We ran DFT-PBEsol on TaNbV2Se6 (R3, rhombohedral) and found that its D_calc is 7.237 g cm⁻³, its mean nearest-neighbour distance is 2.518 Å, its a-axis length is 6.196 Å, its c lattice constant is 17.59 Å and its mean Se-site bond distance (CN = 4) is 2.549 Å.

We ran DFT (r2SCAN) on VRh8 (I4/mmm, tetragonal) (under 9 GPa pressure) and found that its mean density of states in a window of roughly ±0.2 eV centred on EF is 0.973 states/eV per atom.

We ran r2SCAN+D3(BJ) on Hf2Ti2SnS10 (C2/m, monoclinic) and found that its direction-averaged hole mass mh (harmonic mean) is 0.737 m0.

We ran PET-MAD-S 1.6 (machine-learned potential) on In7AlP8 (Amm2, orthorhombic) and found that its V/N is 25.0 Å^3/atom.